DFT results

YFeO3 (R3c) by r²SCAN+U, with HSE06's ε∞ => static k value 20.2
Ca2CoVO6 (No. 14) by r²SCAN+U => static k value 42.6
BiTe4I (No. 156) by r2SCAN => static k value 70.6
CaWO4 (No. 63) by r²SCAN0 => static k value 7.4 [lab value: CaWO4 (I41/a): static permittivity 10 (ceramic, microwave frequency, sintered 1150 C)]